DFT results

trigonal Al2Zr3HfC2 [P3m1], F-for-C substitution (F_C) (next to 6 Zr), 1 out of 8 by BEEF-vdW → density of states N(E) averaged over approximately EF ± 0.4 eV 0.419 states/eV per atom
GaAlN2 [Pna21], (010) surface, 9.4 Å film by DFT (PBEsol) → electron affinity (EA) 3.49 eV
hexagonal Ti3Zr3Ge2P [P-62m] by HSE06 hybrid DFT (remark: doubtful: it includes the strain energy of another functional's geometry) → ΔHf -1.05 eV/atom
monoclinic Ga2InSc3N6 [Pm] by HSE06 hybrid DFT → calculated largest spacing between adjacent energy levels near the Fermi level 1.887 eV, calculated energy gap between occupied and unoccupied states 1.887 eV
TiRh6Al5 [Cmmm] by PET-MAD-S 1.6 (machine-learned potential) → V/N 13.5 Å3/atom
alpha-GeTe [R3m], V substituting for Ge, 1 in 16 by r2SCAN meta-GGA → total magnetization of the cell 3 μB, maximum spin magnetic moment on a single atom 2.748 μB
tetragonal BeMgSi2P4 [I-4] by HSE06 hybrid DFT → calculated largest spacing between adjacent energy levels near the Fermi level 1.994 eV, calculated energy gap between occupied and unoccupied states 1.994 eV
orthorhombic ordered Ge0.75Si0.25 [Pmc21], Ga-for-Ge substitution (Ga_Ge) (site 3 of 3), 1 out of 24 by r2SCAN meta-GGA → a 3.936 Å, lattice constant b 6.839 Å, cell length c 6.542 Å, mean dopant–neighbour distance over the 4 closest atoms 2.411 Å, change in average atomic volume -0.004 %
InGaPAs [R3m], neutral As vacancy (site 2 of 4), 48-atom cell by r2SCAN meta-GGA → average outward displacement of the defect's nearest neighbors -0.251 Å, maximum host-atom displacement 0.443 Å
YbNiAl [P-62m] by SevenNet-0 (machine-learned potential) → V/N 17.9 Å3/atom
Ti3Co2Cu [P-3m1], (10-10) surface, 10.9 Å film by r2SCAN meta-GGA (remark: doubtful) → workfunction 3.59 eV
β-cobalt metal (1 1 1) surface, 4.0 Å thick by r2SCAN meta-GGA → density of states N(E) averaged over approximately EF ± 0.2 eV 0.588 states/eV per atom, spin polarisation in the vicinity of the Fermi level -55.34 %, maximum spin magnetic moment on a single atom 1.980 μB, orbital contribution to the magnetic moment of the most magnetic element 0.086 μB
orthorhombic Sn3PtIr2Ru3Ti3 [Imm2] by DFT-LDA → density of states N(E) averaged over approximately EF ± 0.4 eV 0.410 states/eV per atom
orthorhombic ordered Cs0.75Rb0.25F2 [Immm] by PET-MAD-S 1.6 (machine-learned potential) → bulk modulus B 18 GPa
hexagonal platinum (10-10) surface [P63/mmc], 9.5 Å thick by r2SCAN meta-GGA → density of states N(E) averaged over approximately EF ± 0.4 eV 1.149 states/eV per atom
orthorhombic Au3Lu [Pmmn] by DFT (PBEsol) → V/N 18.5 Å3/atom